{"formula": "CGe4HfSi4", "sg": "R3m, rhombohedral", "case": "at a pressure of 7.5 GPa", "xc": "r²SCAN", "a [Å]": 3.448, "unit cell dimension c [Å]": 51.80, "ρ [g/cc]": 5.542, "average nearest-neighbor distance [Å]": 2.217, "shortest Hf–neighbor distance in the first coordination shell [Å]": 2.646, "maximum first-shell bond length around hafnium [Å]": 2.791}
{"formula": "Ge4Nd2Ni3Si", "sg": "Ibam, orthorhombic", "xc": "PBE", "a [Å]": 9.814, "b-axis lattice constant [Å]": 11.75, "unit cell dimension c [Å]": 5.920}
{"formula": "scandium indium nitride Sc5InN6", "sg": "C2/m, monoclinic", "case": "+1.6% biaxial strain parallel to (001)", "xc": "PBE", "a [Å]": 16.95, "b-axis lattice constant [Å]": 3.276, "unit cell dimension c [Å]": 5.541, "ρ [g/cc]": 4.868, "average nearest-neighbor distance [Å]": 2.240, "shortest In–neighbor distance in the first coordination shell [Å]": 2.308}
{"formula": "zirconium titanium nitride ZrTiN2", "sg": "R-3m, rhombohedral", "xc": "PBEsol", "a [Å]": 3.106, "unit cell dimension c [Å]": 15.15, "ρ [g/cc]": 6.575, "average nearest-neighbor distance [Å]": 2.169, "shortest Zr–neighbor distance in the first coordination shell [Å]": 2.245, "maximum first-shell bond length around zirconium [Å]": 2.245}
{"formula": "Janus SSeSn", "xc": "PBE+D3(BJ)", "a [Å]": 3.753, "unit cell dimension c [Å]": 5.907, "ρ [g/cc]": 5.293, "average nearest-neighbor distance [Å]": 2.643}
{"formula": "copper tin oxide CuSnO2", "sg": "P4mm, tetragonal", "xc": "PBE+D3(BJ)", "remark": "doubtful", "a [Å]": 3.858, "unit cell dimension c [Å]": 4.044}
{"formula": "scandium indium aluminum nitride ScIn2AlN4", "sg": "P4mm, tetragonal", "case": "under uniaxial strain of +0.8% in the [110] direction", "xc": "PBE", "a [Å]": 3.226, "unit cell dimension c [Å]": 9.029, "ρ [g/cc]": 6.320, "average nearest-neighbor distance [Å]": 2.126, "shortest Sc–neighbor distance in the first coordination shell [Å]": 2.061, "maximum first-shell bond length around scandium [Å]": 2.397}
{"formula": "GePd4Si3", "sg": "Pm, monoclinic", "xc": "PBE", "a [Å]": 5.687, "b-axis lattice constant [Å]": 3.482, "unit cell dimension c [Å]": 6.236, "ρ [g/cc]": 7.833, "average nearest-neighbor distance [Å]": 2.469, "angle between the a and c axes of the conventional cell [°]": 90.03}